Simulation summary

HSE06 gives the Ge_Si–Ge_Si center in beta-Si₃N₄ in P6₃/m, no. 176 (spin-polarized, total moment 0 μB at charge state 0 and 1 μB at charge state -1) (remark: one charge is never the lowest (negative U); the pair isn't bound at some charges) a generalized coordinate change ΔQ, charge states 0/-1 of 2.72 amu^½ Å and a maximum atomic displacement between charge states 0 and -1 of 0.25 Å.
DD-r2SCAN predicts that the F_O–V_O center in α-quartz SiO₂ in P3₂21, no. 154 (total magnetization (μB): 0 for q = +3, 1 for q = +2, metastable minimum for q = +2) (remark: one charge is never the lowest (negative U); the pair isn't bound at some charges; an unsure charge correction) has a generalized coordinate change ΔQ, charge states +3/+2 of 10.06 amu^½ Å and a maximum atomic displacement between charge states +3 and +2 of 1.01 Å.
HISS predicts that the Sn_Hf–Hᵢ center in monoclinic HfO₂ in P2₁/c, no. 14 (total magnetization (μB): 1 for q = 0, 0 for q = -1, metastable minimum for q = -1) (remark: one charge is never the lowest (negative U)) has a generalized coordinate change ΔQ, charge states 0/-1 of 2.03 amu^½ Å and a maximum atomic displacement between charge states 0 and -1 of 0.19 Å.
HISS gives Cr_La in hexagonal La₂O₃ in P-3m1, no. 164 (spin-polarized, total moment 0 μB at charge state +3 and 1 μB at charge state +2) a generalized coordinate change ΔQ, charge states +3/+2 of 3.13 amu^½ Å and a maximum atomic displacement between charge states +3 and +2 of 0.24 Å.
DD-r2SCAN gives vanadium (V, which isn't a vacancy) on B's site in BN in F-43m (net spin 0 μB at charge +2 and 1 μB at charge +1) a generalized coordinate change ΔQ, charge states +2/+1 of 0.56 amu^½ Å and a maximum atomic displacement between charge states +2 and +1 of 0.05 Å.
DD-r2SCAN predicts that Zr on Al's site in α-Al2O3 in R-3c (net spin 0 μB at charge +1 and 1 μB at charge 0) has a generalized coordinate change ΔQ, charge states +1/0 of 1.14 amu^½ Å and a maximum atomic displacement between charge states +1 and 0 of 0.10 Å.
DD-r2SCAN predicts that P_O in β-Ga₂O₃ in C2/m, no. 12 (3-fold Ga-coordinated O site, mean distance 1.91 Å, total magnetic moment 1 μB for q = +2 and 0 μB for q = +1, metastable configuration for q = +1) (remark: one charge is never the lowest (negative U)) has a generalized coordinate change ΔQ, charge states +2/+1 of 3.16 amu^½ Å and a maximum atomic displacement between charge states +2 and +1 of 0.20 Å.
HISS predicts that B on C's site next to a vacancy of Si in 4H-SiC in P63mc (on the hexagonal site of Si and the quasi-cubic site of C, net spin 1 μB at charge 0 and 2 μB at charge -1, in a metastable form at charge 0) (remark: the same atoms are lower as another defect; may be a broken-symmetry spin state) has a generalized coordinate change ΔQ, charge states 0/-1 of 0.92 amu^½ Å and a maximum atomic displacement between charge states 0 and -1 of 0.17 Å.
HSE06 predicts that the O_N–S_N center in hexagonal GaN (spin-polarized, total moment 1 μB at charge state +1 and 0 μB at charge state 0) (remark: one charge is never the lowest (negative U); the pair isn't bound at some charges) has a generalized coordinate change ΔQ, charge states +1/0 of 4.47 amu^½ Å and a maximum atomic displacement between charge states +1 and 0 of 0.70 Å.
DD-r2SCAN gives Au_Al in wurtzite AlN in P6₃mc, no. 186 (spin-polarized, total moment 2 μB at charge state 0 and 1 μB at charge state -1) a generalized coordinate change ΔQ, charge states 0/-1 of 2.00 amu^½ Å and a maximum atomic displacement between charge states 0 and -1 of 0.12 Å.
r2SCAN predicts that Siᵢ in c-Si (spin-polarized, total moment 0 μB at charge state 0 and 1 μB at charge state -1) (remark: one charge would lose its carrier to a band) has a generalized coordinate change ΔQ, charge states 0/-1 of 1.05 amu^½ Å and a maximum atomic displacement between charge states 0 and -1 of 0.07 Å.
HSE06 predicts that Cᵢ in baddeleyite (ZrO₂) (total magnetization (μB): 1 for q = +3, 0 for q = +2, metastable minimum for q = +2) (remark: one charge is never the lowest (negative U)) has a generalized coordinate change ΔQ, charge states +3/+2 of 2.56 amu^½ Å and a maximum atomic displacement between charge states +3 and +2 of 0.31 Å.
r2SCAN gives Co_Al in rhombohedral perovskite LaAlO₃ (spin-polarized, total moment 3 μB at charge state -1 and 2 μB at charge state -2) a generalized coordinate change ΔQ, charge states -1/-2 of 1.97 amu^½ Å and a maximum atomic displacement between charge states -1 and -2 of 0.07 Å.
HSE06 predicts that near-interface O_C in SiO₂/4H-SiC (polar faces) (depth 3.6 Å in 4H-SiC from interface 2, C-face (000-1) 4H-SiC/SiO₂, 4-fold Si-coordinated site) (remark: one site in one model; this method missed its lab check; includes rebonding) has an offset ΔQ of the potential energy minima in the configuration coordinate diagram, +2/0 of 7.3 amu^½ Å.
DD-r2SCAN predicts that the O_As–V_Ga center in zincblende GaAs (spin-polarized, total moment 2 μB at charge state 0 and 1 μB at charge state -1) has a generalized coordinate change ΔQ, charge states 0/-1 of 3.80 amu^½ Å and a maximum atomic displacement between charge states 0 and -1 of 0.25 Å.
HSE06 gives Se_Zn in zincblende ZnSe in F-43m, no. 216 (spin-polarized, total moment 1 μB at charge state +1 and 0 μB at charge state 0) a generalized coordinate change ΔQ, charge states +1/0 of 4.19 amu^½ Å and a maximum atomic displacement between charge states +1 and 0 of 0.35 Å.